Simulation summary

r2SCAN predicts that polar orthorhombic (Pca21) Hf0.5Zr0.5O2 with Mg on 3.12% of the cation sites and compensating vacancies on 1.56% of the O sites ((111) film at -2% biaxial strain, one quasi-random Zr16Hf15MgO63 cell, uniform polarization reversal with oxygen crossing the cation planes, through Pbcm) (remark: the same calculation in r2SCAN+rVV10 missed its lab check; real films switch at far lower fields) has an intrinsic coercive field from max. dE/dP along the path, forward switching of 15.5 MV/cm and a backward intrinsic coercive field (maximum-slope estimate from the switching path) of 16.1 MV/cm. LDA gives wurtzite AlN with Mg on 16.7% of the cation sites and Zr on 16.7% of the cation sites (stress-free, one quasi-random Al32Mg8Zr8N48 cell, uniform polarization reversal through the layered hexagonal structure) (remark: the same calculation in r2SCAN+rVV10 missed its lab check; real films switch at far lower fields) an intrinsic coercive field from max. dE/dP along the path, forward switching of 12.1 MV/cm and a backward intrinsic coercive field (maximum-slope estimate from the switching path) of 11.6 MV/cm.